DFT results

According to evGW0, Ga4SrAs4 (P-3m1, #164) has a calculated energy gap of 0.49 eV.

At the DFT (r2SCAN) level, TaH (P6222, #180) shows a calculated energy gap of 0.00 eV.

According to DD-r2SCANH with spin-orbit coupling, GaSeI (Pmn21, #31) has a calculated energy gap of 2.39 eV.

At the DFT (r2SCAN) level, Rh2NaAs2 (I4/mmm, #139) shows a calculated energy gap of 0.00 eV.

At the hybrid DFT (HSE06) level, SnGe2O6 (P-31m) shows a calculated energy gap of 3.54 eV.

According to hybrid DFT (HSE06), Ti2ZrS6 (C2/m, #12) has a calculated energy gap of 1.00 eV.

According to hybrid DFT (HSE06), half-Heusler ZrFeTe has a calculated energy gap of 1.78 eV.

According to r2SCAN+rVV10, AlKAs2 (P42/ncm, #138) has a calculated energy gap of 1.27 eV.

At the hybrid DFT (HSE06) level, TiNa2O3 (C2/m, #12) shows a calculated energy gap of 4.99 eV.

At the hybrid DFT (HSE06) level, ZnTl2GeTe4 (I-42m, #121) shows a calculated energy gap of 0.70 eV.

At the hybrid DFT (HSE06) level, K2TaO2(PO4) (Pnma) shows a calculated energy gap of 5.02 eV.

At the rev-vdW-DF2 level, CsBr2F (P4/mmm, #123) shows a calculated energy gap of 1.63 eV.

At the hybrid DFT (HSE06) level, rock-salt PbSe (Fm-3m) shows a calculated energy gap of 0.72 eV. Experiment gives it a band gap of 0.28 eV (cubic).

At the DFT (PBE) level, Pd2SbI2 (R3m, #160) shows a calculated energy gap of 0.00 eV.

At the hybrid DFT (HSE06) level, CaAsN (Pnma, #62) shows a calculated energy gap of 0.52 eV.

According to r2SCAN+rVV10, BiCdSrSb (I4/mmm, #139) has a calculated energy gap of 0.00 eV.

According to hybrid DFT (HSE06), PtAg2O3 (C2/m, #12) has a calculated energy gap of 1.24 eV.

According to hybrid DFT (HSE06), MgCaK2H6 (Fm-3m, #225) has a calculated energy gap of 4.36 eV.

At the DFT (r2SCAN) level, Li2ZnGeO4 (Pc) shows a calculated energy gap of 3.85 eV.

At the r2SCAN+U level, Na2LiCrF6 (Fm-3m) shows a calculated energy gap of 4.25 eV.

According to r2SCAN+rVV10, Bi4NdNa3 (P4/mmm, #123) (remark: 4f levels left out) has a calculated energy gap of 0.00 eV.

According to hybrid DFT (HSE06), SnBaF6 (R-3, #148) has a calculated energy gap of 7.85 eV.

According to DD-RSH-CAM with spin-orbit coupling, BaSrNH (P3m1) has a calculated energy gap of 3.19 eV.

According to r2SCAN+U, UCr2O6 (P-31m, #162) has a calculated energy gap of 1.46 eV.

According to r2SCAN+rVV10, RbC4H (R-3m, #166) has a calculated energy gap of 0.00 eV.

According to hybrid DFT (HSE06), NaCoC2O6 (P-31c, #163) has a calculated energy gap of 4.20 eV.

At the DFT (r2SCAN) level, SnTh2N2S2 (R-3m, #166) shows a calculated energy gap of 1.87 eV.

At the hybrid DFT (HSE06) level, ZrOS (P213) shows a calculated energy gap of 3.52 eV.

At the r2SCAN+rVV10 level, YRbI3 (P63/m, #176) shows a calculated energy gap of 0.00 eV.

According to hybrid DFT (HSE06), Ag3KO2 (Ibam, #72) has a calculated energy gap of 1.75 eV.

According to hybrid DFT (HSE06), NbOCl3·H2O (P21/c, #14) has a calculated energy gap of 4.13 eV.

According to DFT (r2SCAN), IrRhNaAs2 (I-4m2, #119) has a calculated energy gap of 0.00 eV.